DFT results

compound; system; theory; generalised configuration coordinate offset ΔQ between the 0 and -1 charge states [amu^½ Å]; maximum ionic displacement between the 0 and -1 charge states [Å]
Si; Ga–C complex (Ga_Si–C_i), net spin 1 μB at charge 0 and 0 μB at charge -1, in a metastable form at charge 0; HISS; 1.16; 0.13